We ran DFT-HSE06 on KCa2BiO5 (space group Immm) and found that its volume is 15 Å³/atom.
We ran MACE-MPA-0+D3(BJ) (machine-learned potential) on Sn3PtS8 (space group R-3m) and found that its volume is 22 Å³/atom.
We ran r²SCAN+D3(BJ)-ATM+SOC on CsBr2 (space group C2/m) and found that its volume is 46 Å³/atom.
When ordered Mg0.5Cd0.5S (space group Cm) is calculated with mBEEF, the volume is 24 Å³/atom.